## NbNiB3 (space group Cmcm)
r²SCAN results
ρ_calc: 6.93 g/cm³
decomposition energy ΔE_d (compound minus competing phases): 41 meV atom⁻¹
cohesive energy per atom: 6.47 eV atom⁻¹
total density of states (TDOS) at E_F: 0.45 per eV per atom

## Pb2ZrTiO6 (space group P4mm)
HSE results
calculated smallest direct gap: 3.91 eV

## CdZn4Se5(001) slab (space group I-4m2)
r²SCAN+rVV10 results
surface energy γ: 0.68 J/m^2

## CaC2O2N2 (space group R3c)
r²SCAN+rVV10 results
volume per atom: 10.8 Å3/atom

## LaPd3Pt2 (space group Cmmm)
r²SCAN results
G-modulus: 59 GPa
modulus of elasticity in tension: 158 GPa

## Ti3P-type Ta3Ge
OFR2 results
calculated band gap: 0.00 eV
experiment: Ta3Ge (A15 (Cr3Si type), Pm-3n): band gap 0 eV (a metal, no gap)

## Ba3O2Br(100) slab (space group P21/m)
r²SCAN results
workfunction: 2.75 eV

## Al4GeS4 (space group Pa-3), point defect V_S⁰, S-rich
r²SCAN results
ΔE_f: 3.67 eV